DFT results

1. orthorhombic Nb2Mo3Si10 [#69]: PET-OMat-S (machine-learned potential) volume 14.1 Å³/atom
2. orthorhombic MgIn2Te4 [#40]: r2SCAN meta-GGA volume 36.2 Å³/atom
3. Ta4NbW [P4/mmm]: r2SCAN meta-GGA volume 17.6 Å³/atom
4. orthorhombic MgHfBi [#69]: PET-OMat-S (machine-learned potential) volume 24.9 Å³/atom
5. trigonal Ca2In2S5 [#164]: HSE06+D3 volume 25.2 Å³/atom
6. rhombohedral SrGeH6 [#166]: revM06 volume 10.6 Å³/atom
7. Na2Cu2ZrS4 [C2/m]: DFT (PBEsol) volume 18.0 Å³/atom
8. BaAu2GaAl [I-4m2]: r2SCAN+D3(BJ)-ATM+SOC volume 22.6 Å³/atom
9. Mn8GaGe3 [Amm2]: SevenNet-l3i5 (machine-learned potential) (remark: doubtful: it relaxed to a cell whose proportions differ from the given one's by over 8%) volume 13.0 Å³/atom
10. ScMn3S4 [Pm-3m]: r2SCAN meta-GGA (remark: not the ground state) volume 17.6 Å³/atom
11. monoclinic Ti4AlSb [#12]: DFT (PBEsol) volume 16.9 Å³/atom
12. CaRh2Al2 [P4/mbm]: DFT (PBEsol) volume 15.9 Å³/atom
13. monoclinic Ba4Mo2S5O3 [#12]: PET-MAD-S 1.6 (machine-learned potential) volume 20.9 Å³/atom
14. monoclinic LiAlP2S6 [#15]: rev-vdW-DF2 volume 20.3 Å³/atom
15. cubic YGaF6 [#225]: r2SCAN+D3(BJ)-ATM volume 16.6 Å³/atom
16. orthorhombic Zr2IrCo [#63]: r2SCAN meta-GGA volume 17.4 Å³/atom
17. rhombohedral GeBi2Se4 [#166]: DFT-LDA volume 25.5 Å³/atom
18. tetragonal ordered ZnS0.8Te0.2 [#82]: HSE06 hybrid DFT volume 21.5 Å³/atom
19. tetragonal Zr5MoRh4 [#123]: PET-OMat-S (machine-learned potential) volume 18.0 Å³/atom
20. trigonal AgMnSe2 [#164]: r2SCAN+rVV10 volume 20.0 Å³/atom
21. monoclinic Be2Si2AsP3 [#5]: DFT (PBEsol) volume 17.1 Å³/atom
22. CsAuH3 [I4/mmm]: HSE06 hybrid DFT volume 19.5 Å³/atom
23. monoclinic La4Pd3PtSi4 [#5]: r2SCAN meta-GGA volume 22.4 Å³/atom
24. trigonal RbNaPb2As2 [#156]: r2SCAN meta-GGA volume 32.0 Å³/atom
25. orthorhombic Hf2VTa6C6 [#71]: PET-OMat-S (machine-learned potential) volume 13.3 Å³/atom
26. Hf2Al [I4/mcm]: DFT (PBEsol) volume 19.8 Å³/atom
27. orthorhombic RaAg2SiSe4 [#23]: DFT (PBEsol) volume 26.2 Å³/atom
28. tetragonal La4Ag3Au [#123]: PET-OMat-S (machine-learned potential) volume 27.9 Å³/atom
29. tetragonal ZrTiN2H2 [#99]: r2SCAN meta-GGA volume 10.6 Å³/atom
30. monoclinic In8AlGaP6Sb4 [#5]: r2SCAN meta-GGA volume 28.1 Å³/atom
31. monoclinic LaLu3O6 [#8]: r2SCAN+D4 volume 13.7 Å³/atom
32. orthorhombic Cd3Pb2Sn3S8 [#25]: r2SCAN meta-GGA volume 23.6 Å³/atom